When Pb₃CsO₆ [Cm, No. 8] is calculated with r²SCAN, the magnetic moment is 0.00 μB/atom.

We ran r²SCAN on CrMnN₂ [I4̄2d, No. 122] and found that its magnetic moment is 0.00 μB/atom.

We ran HSEsol on Ca₄AsBr₅ [C2/m, No. 12] and found that its magnetic moment is 0.00 μB/atom.

We ran HSE06+D3 on Mg₃Fe₂O₈H₄ [P3̄m1, No. 164] and found that its magnetic moment is 0.00 μB/atom.

We ran r²SCAN on Ta₂Hf₄O₁₃ [P1̄, No. 2] and found that its magnetic moment is 0.00 μB/atom.

When Sc₂CaO₄ [Fd3̄m, No. 227] is calculated with GGA-PBE, the magnetic moment is 0.00 μB/atom.

When Si₄HBr [P2/m, No. 10] is calculated with r2SCAN+D4, the magnetic moment is 0.00 μB/atom.

When Li₂Fe₂P₃O₁₁ [Cm, No. 8] is calculated with r2SCAN+U, the magnetic moment is 0.00 μB/atom.

We ran r²SCAN on FeZrF6 [Fm-3m] and found that its magnetic moment is 0.00 μB/atom.

We ran r²SCAN on OsK₂SbO₆ [Imma, No. 74] and found that its magnetic moment is 0.00 μB/atom.

We ran r2SCAN+U on Cr3O8 [P21/c] and found that its magnetic moment is 0.00 μB/atom.

We ran r2SCANh on CdS₂O₇ [P2₁/c, No. 14] and found that its magnetic moment is 0.00 μB/atom.

When Mo₂WO₆ [P3̄1m, No. 162] is calculated with r²SCAN, the magnetic moment is 0.00 μB/atom.

We ran HSEsol on hexagonal Rb3Sb [P63/mmc] and found that its magnetic moment is 0.00 μB/atom.

We ran r²SCAN on MgTa2Ni9 [R-3m] and found that its magnetic moment is 0.00 μB/atom.

We ran GGA-PBE on Al₃NiMgY [Cmcm, No. 63] and found that its magnetic moment is 0.00 μB/atom.

When Ga₂NiCo₂ [I4/mmm, No. 139] is calculated with r²SCAN, the magnetic moment is 0.64 μB/atom.

When CNCl [P3̄m1, No. 164] is calculated with r2SCAN+D4, the magnetic moment is 0.00 μB/atom.

When ScLi₃F₆ [P3̄c1, No. 165] is calculated with PBE0, the magnetic moment is 0.00 μB/atom.

When Pb₅Hg [P6̄2m, No. 189] is calculated with r²SCAN, the magnetic moment is 0.00 μB/atom.

When NiSiAs [P2₁/c, No. 14] is calculated with r²SCAN, the magnetic moment is 0.00 μB/atom.

When YSbTe [Pnma, No. 62] is calculated with r²SCAN, the magnetic moment is 0.00 μB/atom.

When Fe₃CoLi₂O₆ [C2, No. 5] is calculated with r2SCAN+U, the magnetic moment is 0.00 μB/atom.

We ran r²SCAN on ThOs2 [Fd-3m] and found that its magnetic moment is 0.00 μB/atom.